Computed values

Compound; System; Theory; Remark; Result
amorphous Ga-Zn oxide (Ga:Zn = 1:5); "O atom (bonded to 4 Zn; 3.35 Å from the defect) at an O vacancy (charge +2; the missing O was bonded to 1 Ga and 2 Zn; nearest metals Zn at 2.3 Å, Zn at 2.6 Å, Zn at 2.7 Å, Zn at 2.7 Å and Ga at 3.1 Å)"; DFT-r2SCAN; "not checked against measurements; a learned potential made the glass; includes a lasting rearrangement of the glass; without the cell's charged background, about 0.2 eV higher per unit of positive charge; with the core hole its sign may differ"; "initial-state O 1s binding-energy shift (relative to its element's mean in the defect-free film) -0.07 eV; initial-state O 1s binding-energy shift (relative to the same atom without the defect) 0.31 eV"
amorphous Ga2O3; "O atom (bonded to 3 Ga; 3.43 Å from the defect) at an O vacancy (charge 0; the missing O was bonded to 2 Ga; nearest metals Ga at 1.3 Å, Ga at 1.6 Å, Ga at 3.0 Å, Ga at 3.5 Å and Ga at 3.7 Å)"; DFT-r2SCAN; "not checked against measurements; a learned potential made the glass; includes a lasting rearrangement of the glass; with the core hole its sign may differ"; "initial-state O 1s binding-energy shift (relative to its element's mean in the defect-free film) -0.42 eV; initial-state O 1s binding-energy shift (relative to the same atom without the defect) -0.09 eV"
amorphous In-Ga oxide (In:Ga = 1:5); "O atom (bonded to 1 In and 2 Ga; 2.97 Å from the defect) at an O vacancy holding two H (charge +2; as one H on metal and a hydroxyl; the missing O was bonded to 3 Ga; nearest metals Ga at 2.0 Å, Ga at 2.2 Å, Ga at 2.6 Å, Ga at 3.2 Å and Ga at 3.4 Å)"; DFT-r2SCAN; "not checked against measurements; a learned potential made the glass; without the cell's charged background, about 0.2 eV higher per unit of positive charge; with the core hole its sign may differ"; "initial-state O 1s binding-energy shift (relative to its element's mean in the defect-free film) -0.25 eV; initial-state O 1s binding-energy shift (relative to the same atom without the defect) 0.00 eV"
amorphous In-Ga-Zn-O (In:Ga:Zn = 4:2:3); "O atom (bonded to 2 In and 1 Zn; 3.29 Å from the defect) at an O vacancy (charge +2; the missing O was bonded to 1 In, 1 Ga and 1 Zn; nearest metals Zn at 2.2 Å, In at 2.2 Å, Ga at 2.3 Å, Zn at 3.3 Å and In at 3.4 Å)"; DFT-r2SCAN; "not checked against measurements; a learned potential made the glass; without the cell's charged background, about 0.2 eV higher per unit of positive charge; with the core hole its sign may differ"; "initial-state O 1s binding-energy shift (relative to its element's mean in the defect-free film) -0.23 eV; initial-state O 1s binding-energy shift (relative to the same atom without the defect) 0.12 eV"
In-Zn-O in the amorphous phase (In:Zn at. ratio 1:1); "O atom (bonded to 3 In and 1 Zn; 3.25 Å from the defect) at an O vacancy holding one H (charge +1; as H on metal; the missing O was bonded to 1 In and 3 Zn; nearest metals Zn at 1.7 Å, In at 2.2 Å, Zn at 2.4 Å, Zn at 2.5 Å and In at 3.3 Å)"; DFT-r2SCAN; "not checked against measurements; a learned potential made the glass; without the cell's charged background, about 0.2 eV higher per unit of positive charge; with the core hole its sign may differ"; "initial-state O 1s binding-energy shift (relative to its element's mean in the defect-free film) -0.05 eV; initial-state O 1s binding-energy shift (relative to the same atom without the defect) 0.01 eV"
amorphous In-Ga-Zn oxide (In:Ga:Zn = 1:1:2); "O atom (bonded to 2 Ga and 1 Zn; 3.98 Å from the defect) at interstitial H (charge -1; as H on metal; nearest metals Zn at 1.7 Å, Zn at 1.7 Å, Ga at 2.5 Å, Zn at 3.0 Å and Ga at 3.2 Å)"; DFT-r2SCAN; "not checked against measurements; a learned potential made the glass; usually not the lowest form at this charge; without the cell's charged background, about 0.2 eV higher per unit of positive charge; with the core hole its sign may differ"; "initial-state O 1s binding-energy shift (relative to its element's mean in the defect-free film) -0.38 eV; initial-state O 1s binding-energy shift (relative to the same atom without the defect) -0.02 eV"
In-Ga-O in the amorphous phase (In:Ga at. ratio 1:1); "O atom (bonded to 3 In and 1 Ga; 2.96 Å from the defect) at interstitial H (charge +1; as a hydroxyl; nearest metals In at 2.7 Å, In at 2.7 Å, In at 2.9 Å, Ga at 2.9 Å and In at 3.0 Å)"; DFT-r2SCAN; "not checked against measurements; a learned potential made the glass; without the cell's charged background, about 0.2 eV higher per unit of positive charge; with the core hole its sign may differ"; "initial-state O 1s binding-energy shift (relative to its element's mean in the defect-free film) -0.07 eV; initial-state O 1s binding-energy shift (relative to the same atom without the defect) -0.18 eV"
InGaZnO4 (amorphous, low density, 5.24 g/cm³); "O atom (neighbours Zn at 1.92 Å (which has 3 O), Ga at 1.92 Å (4 O), Zn at 1.99 Å (4 O); 2.44 Å from the defect) at an O vacancy holding one H (charge +1; as H on metal; the missing O was bonded to 2 Ga and 1 Zn; nearest metals Ga at 1.8 Å, Ga at 2.1 Å, Zn at 2.7 Å, In at 3.6 Å and In at 3.9 Å)"; DFT-r2SCAN; "not checked against measurements; a learned potential made the glass; without the cell's charged background, about 0.2 eV higher per unit of positive charge; with the core hole its sign may differ"; "initial-state O 1s binding-energy shift (relative to its element's mean in the defect-free film) 0.33 eV; initial-state O 1s binding-energy shift (relative to the same atom without the defect) 0.70 eV"
amorphous In-Ga-Zn-O (In:Ga:Zn = 3:1:2); "O atom (bonded to 1 In and 3 Zn; 3.20 Å from the defect) at interstitial H (charge -1; as a hydroxyl; nearest metals Zn at 2.5 Å, Ga at 2.9 Å, In at 2.9 Å, Ga at 2.9 Å and In at 3.0 Å)"; DFT-r2SCAN; "not checked against measurements; a learned potential made the glass; it may ionize in a larger cell; metals trap two of the electrons, and in HSE06 such forms are almost never as stable as charge +1; without the cell's charged background, about 0.2 eV higher per unit of positive charge; with the core hole its sign may differ"; "initial-state O 1s binding-energy shift (relative to its element's mean in the defect-free film) 0.02 eV; initial-state O 1s binding-energy shift (relative to the same atom without the defect) 0.34 eV"
In-Ga-O in the amorphous phase (In:Ga at. ratio 3:1); "O atom (bonded to 3 In; to 4 In without the defect; 2.81 Å from the defect) at an O vacancy holding one H (charge -1; as H on metal; the missing O was bonded to 1 In and 2 Ga; nearest metals Ga at 1.8 Å, In at 2.0 Å, Ga at 2.7 Å, Ga at 3.0 Å and Ga at 3.5 Å)"; DFT-r2SCAN; "not checked against measurements; a learned potential made the glass; it may ionize in a larger cell; metals trap two of the electrons, and in HSE06 such forms are almost never as stable as charge +1; without the cell's charged background, about 0.2 eV higher per unit of positive charge; with the core hole its sign may differ"; "initial-state O 1s binding-energy shift (relative to its element's mean in the defect-free film) -0.46 eV; initial-state O 1s binding-energy shift (relative to the same atom without the defect) -0.24 eV"
In-Zn-O in the amorphous phase (In:Zn at. ratio 1:5); "O atom (bonded to 4 Zn; 3.47 Å from the defect) at an O vacancy (charge +2; the missing O was bonded to 4 Zn; nearest metals Zn at 2.0 Å, Zn at 2.4 Å, Zn at 2.4 Å, Zn at 2.5 Å and Zn at 3.2 Å)"; DFT-r2SCAN; "not checked against measurements; a learned potential made the glass; includes a lasting rearrangement of the glass; without the cell's charged background, about 0.2 eV higher per unit of positive charge; with the core hole its sign may differ"; "initial-state O 1s binding-energy shift (relative to its element's mean in the defect-free film) 0.13 eV; initial-state O 1s binding-energy shift (relative to the same atom without the defect) 0.33 eV"
amorphous In-Ga-Zn-O (In:Ga:Zn = 2:1:1); "O atom (bonded to 2 In and 2 Zn; 3.43 Å from the defect) at interstitial H (charge -1; as a hydroxyl; nearest metals Ga at 2.3 Å, Zn at 2.5 Å, In at 2.7 Å, In at 2.8 Å and Zn at 2.8 Å)"; DFT-r2SCAN; "not checked against measurements; a learned potential made the glass; it may ionize in a larger cell; metals trap two of the electrons, and in HSE06 such forms are almost never as stable as charge +1; includes a lasting rearrangement of the glass; without the cell's charged background, about 0.2 eV higher per unit of positive charge; with the core hole its sign may differ"; "initial-state O 1s binding-energy shift (relative to its element's mean in the defect-free film) 0.23 eV; initial-state O 1s binding-energy shift (relative to the same atom without the defect) 0.34 eV"
amorphous HfO2 on an amorphous InGa3Zn2O8 substrate; model's only O atom bonded to two In and one Ga in the amorphous InGa3Zn2O8 in a stack; PBEsol on HSE06 geometries; "atoms' shifts narrowly missed their lab check; one small model of the interface"; initial-state O 1s binding-energy shift (relative to the mean line inside the amorphous InGa3Zn2O8) -0.25 eV
amorphous In-Ga-Zn oxide (In:Ga:Zn = 2:1:2); "O atom (of a hydroxyl; neighbours Ga at 1.93 Å (which has 5 O), Zn at 2.12 Å (5 O), In at 2.27 Å (5 O); H at 1.017 Å; 1.02 Å from the defect) at an O vacancy holding two H (charge +2; as one H on metal and a hydroxyl; the missing O was bonded to 2 In, 1 Ga and 1 Zn; nearest metals Zn at 1.9 Å, In at 2.2 Å, Ga at 2.4 Å, In at 2.6 Å and Zn at 3.2 Å)"; DFT-r2SCAN; "not checked against measurements; a learned potential made the glass; without the cell's charged background, about 0.2 eV higher per unit of positive charge; with the core hole its sign may differ"; "initial-state O 1s binding-energy shift (relative to its element's mean in the defect-free film) 1.22 eV; initial-state O 1s binding-energy shift (relative to the same atom without the defect) 1.55 eV"
amorphous In-Ga-Zn-O (In:Ga:Zn = 1:3:2); "O atom (bonded to 1 In, 2 Ga and 1 Zn; to 2 Ga and 1 Zn without the defect; 2.41 Å from the defect) at an O vacancy holding one H (charge -1; as H on metal; the missing O was bonded to 2 In, 1 Ga and 1 Zn; nearest metals In at 2.0 Å, In at 2.2 Å, Ga at 2.2 Å, Zn at 2.3 Å and Ga at 3.5 Å)"; DFT-r2SCAN; "not checked against measurements; a learned potential made the glass; metals trap two of the electrons, and in HSE06 such forms are almost never as stable as charge +1; without the cell's charged background, about 0.2 eV higher per unit of positive charge; with the core hole its sign may differ"; "initial-state O 1s binding-energy shift (relative to its element's mean in the defect-free film) -0.03 eV; initial-state O 1s binding-energy shift (relative to the same atom without the defect) 0.29 eV"
amorphous In-Ga-Zn oxide (In:Ga:Zn = 2:1:3); "O atom (bonded to 2 In and 2 Zn; to 3 In and 2 Zn without the defect; 3.16 Å from the defect) at an O vacancy holding one H (charge -1; as H on metal; the missing O was bonded to 1 In and 2 Zn; nearest metals Zn at 1.9 Å, Zn at 2.2 Å, In at 2.4 Å, In at 2.8 Å and Zn at 3.1 Å)"; DFT-r2SCAN; "not checked against measurements; a learned potential made the glass; it may ionize in a larger cell; metals trap two of the electrons, and in HSE06 such forms are almost never as stable as charge +1; without the cell's charged background, about 0.2 eV higher per unit of positive charge; with the core hole its sign may differ"; "initial-state O 1s binding-energy shift (relative to its element's mean in the defect-free film) -0.06 eV; initial-state O 1s binding-energy shift (relative to the same atom without the defect) -0.44 eV"
In-Zn-O in the amorphous phase (In:Zn at. ratio 1:2); "O atom (bonded to 1 In and 3 Zn; 3.56 Å from the defect) at interstitial H (charge +1; as a hydroxyl; nearest metals Zn at 2.4 Å, Zn at 2.6 Å, Zn at 2.6 Å, In at 2.7 Å and In at 2.8 Å)"; DFT-r2SCAN; "not checked against measurements; a learned potential made the glass; without the cell's charged background, about 0.2 eV higher per unit of positive charge; with the core hole its sign may differ"; "initial-state O 1s binding-energy shift (relative to its element's mean in the defect-free film) 0.59 eV; initial-state O 1s binding-energy shift (relative to the same atom without the defect) -0.09 eV"
a-In2O3; O atom (neighbours In at 2.11 Å (which has 6 O), In at 2.11 Å (6 O), In at 2.16 Å (6 O), In at 2.35 Å (6 O)), defect-free, melt-quenched sample 4; DFT-r2SCAN; "not checked against measurements; a learned potential made the glass"; initial-state O 1s binding-energy shift (relative to its element's mean in the defect-free film) 0.03 eV
amorphous In-Ga-Zn oxide (In:Ga:Zn = 3:1:1); "O atom (bonded to 2 In and 1 Zn; 3.21 Å from the defect) at an O vacancy (charge +2; the missing O was bonded to 3 In; nearest metals In at 2.6 Å, In at 2.6 Å, In at 2.7 Å, In at 3.1 Å and In at 3.5 Å)"; DFT-r2SCAN; "not checked against measurements; a learned potential made the glass; without the cell's charged background, about 0.2 eV higher per unit of positive charge; with the core hole its sign may differ"; "initial-state O 1s binding-energy shift (relative to its element's mean in the defect-free film) 0.06 eV; initial-state O 1s binding-energy shift (relative to the same atom without the defect) 0.18 eV"
amorphous In-Ga-Zn-O (In:Ga:Zn = 1:2:1); "O atom (bonded to 1 In, 2 Ga and 1 Zn; 2.35 Å from the defect) at an O vacancy holding two H (charge 0; as two H on metals; the missing O was bonded to 1 Ga and 3 Zn; nearest metals Zn at 1.7 Å, Zn at 1.9 Å, Zn at 1.9 Å, Ga at 2.4 Å and In at 3.5 Å)"; DFT-r2SCAN; "not checked against measurements; a learned potential made the glass; includes a lasting rearrangement of the glass; with the core hole its sign may differ"; "initial-state O 1s binding-energy shift (relative to its element's mean in the defect-free film) 0.38 eV; initial-state O 1s binding-energy shift (relative to the same atom without the defect) 0.77 eV"
amorphous Ga-Zn oxide (Ga:Zn = 1:1); O atom (neighbours Ga at 1.88 Å (which has 4 O), Zn at 1.93 Å (4 O), Ga at 1.96 Å (5 O)), defect-free, quenched sample 1; DFT-r2SCAN; "not checked against measurements; a learned potential made the glass"; initial-state O 1s binding-energy shift (relative to its element's mean in the defect-free film) -0.15 eV
Ga-Zn-O in the amorphous phase (Ga:Zn at. ratio 2:1); "O atom (bonded to 2 Ga and 1 Zn; 1.61 Å from the defect) at interstitial H (charge -1; as a hydroxyl; nearest metals Ga at 2.4 Å, Ga at 2.4 Å, Ga at 2.5 Å, Ga at 2.5 Å and Ga at 2.6 Å)"; DFT-r2SCAN; "not checked against measurements; a learned potential made the glass; metals trap two of the electrons, and in HSE06 such forms are almost never as stable as charge +1; without the cell's charged background, about 0.2 eV higher per unit of positive charge; with the core hole its sign may differ"; "initial-state O 1s binding-energy shift (relative to its element's mean in the defect-free film) 0.51 eV; initial-state O 1s binding-energy shift (relative to the same atom without the defect) 0.46 eV"